crystal  symmetry  system  method  remark  result
Hf2 N4 V1 Zr1  Pmmm  at a pressure of 9 GPa  r²SCAN  -  maximum distance from V to its first-shell neighbors 2.220 angstrom; relative volume change -3.177 %
C2 Ta1 W1  Imm2  -  GGA-PBEsol  -  formation enthalpy -0.2 eV/atom
Li3Y3Pd2PtSi3  Cc  -  r²SCAN  doubtful: it includes the strain energy of another functional's geometry  formation enthalpy -0.8 eV/atom
Co3 Ir1 N1  Pm$\bar{3}$m  -  r²SCAN  -  net magnetic moment μ 1.3 μB per atom
Cd2 Mg6 Se9 Te3 Zn4  Pm  -  PET-OMat-S (machine-learned potential)  -  volume per atom 28 A^3/atom
Cl6 In1 Pb1 Sc1  P312  -  GGA-PBEsol  without LO-TO splitting  maximum zone-center phonon frequency (no LO-TO splitting) 270 cm^-1
Mo1 Nb1 Ta1 W1  F$\bar{4}$3m  +2.25% uniaxial strain parallel to [001]  MS2  -  volume per atom 17 A^3/atom
Ge7 S2 Se1 Te4  R3m  (0001) biaxial strain, ε = -0.8%  GGA-PBEsol  -  E$_{strained}$ − E$_{unstrained}$ 1.082 meV/atom; average in-plane normal stress (+ tensile, − compressive) -0.876 GPa
Hf2SSe3  P3m1  -  rev-vdW-DF2  -  volume per atom 24 A^3/atom
S2 Ta1  -  isolated sheet  LDA  -  lowest zone-centre optic mode frequency (negative when imaginary) 229.9 cm^-1
Ag1 Cl1 K2  Cmcm  -  GGA-PBEsol  -  crystal density 2.778 g/cm³; average distance from each atom to its closest neighbor 2.995 angstrom; lattice parameter a 4.502 angstrom; b-axis lattice constant 25.55 angstrom; unit cell dimension c 4.604 angstrom; d$_{avg}$ (K site to first-shell neighbours) 3.288 angstrom
Al2Ga2S5Se  C2  +0.75% biaxial strain in the (001) plane  r²SCAN  -  theoretical smallest direct gap 1.800 eV
Cs2RhBr5  P4/mmm  -  SevenNet-0 (machine-learned potential)  -  bulk modulus B$_{0}$ 9 GPa
Au1 Bi1 Sn1  P3m1  -  MACE-MPA-0 (machine-learned potential)  -  bulk modulus B$_{0}$ 30 GPa
Au1 Co1 La2 Mg1  P4/mmm  -  SCAN  doubtful: it includes the strain energy of another functional's geometry  formation enthalpy -0.3 eV/atom
Pb3 S1 Se1 Te1  C2/m  (100) biaxial strain, ε = -2.4%  GGA-PBEsol  -  E$_{strained}$ − E$_{unstrained}$ 7.134 meV/atom; average in-plane normal stress (+ tensile, − compressive) -1.621 GPa
Cd1 Hg1 Se2  P$\bar{4}$m2  -  Stillinger-Weber (force field)  -  Hill-averaged shear modulus G$_{H}$ 24.48 GPa; modulus of elasticity (Hill average) 63.56 GPa; stiffness matrix element C11 88.17 GPa; stiffness matrix element C12 29.81 GPa; stiffness matrix element C13 39.73 GPa; stiffness matrix element C33 78.26 GPa
GaAl3P3Bi  R3m  -  TASK  -  hole effective mass (harmonic mean over directions) 0.336 m_e
Ga3 Y1  Pm$\bar{3}$m  -  GGA-PBEsol  without LO-TO splitting  maximum zone-center phonon frequency (no LO-TO splitting) 212 cm^-1
Ag2CO3  P21/m  +2% uniaxial strain along [001], other dimensions held  GGA-PBEsol  doubtful: it relaxed to a cell whose proportions differ from the given one's by over 8%  electron effective mass m* 0.78 m_e
Bi1 Hg1 Na1 Sr1  F$\bar{4}$3m  (001) biaxial strain, ε = -3%  HSE03  -  electron effective mass m* 0.19 m_e
ZrTiGe2O8  I-4  +2.4% biaxial strain in the (001) plane  r²SCAN  -  volume per atom 10 A^3/atom
Cd4 Se1 Te3  P$\bar{4}$3m  under biaxial strain of +1.6% in the (001) plane, other dimensions fixed  B3LYP  -  theoretical smallest direct gap 1.528 eV
Al3 As2 Ga1 P2  Cmm2  -  GGA-PBEsol  -  formation enthalpy -0.5 eV/atom
Cd3 S1 Sn1 Te3  P3m1  -  r²SCAN  -  volume per atom 34 A^3/atom
Ba2 Cd2 Cu2 Te5  C2/m  -  GGA-PBEsol  -  theoretical smallest direct gap 0.690 eV
Li1 Rh1 S2  R$\bar{3}$m  -  GGA-PBEsol  doubtful  ε(0) 29
Ag2 Cd1 Se2 Si1 Te2  Fmm2  (001) biaxial strain, ε = +2%  HSE  -  theoretical E$_{g}$ 0.9 eV
Hf1 Te1  P6$_{3}$/mmc  -  GGA-PBEsol  -  formation enthalpy -0.7 eV/atom
CrRu5Si4  P4/mmm  -  HSE  not the ground state  DOS near E$_{F}$ (about ±0.2 eV) 0.189 states/eV per atom; maximum site-projected spin moment 3.014 μ_B
U3ReO12  Im-3m  -  TM  -  maximum site-projected spin moment 0.327 μ_B
Sc2TaNbO8  Pnc2  at 16 GPa  HSE  -  theoretical E$_{g}$ 4.6 eV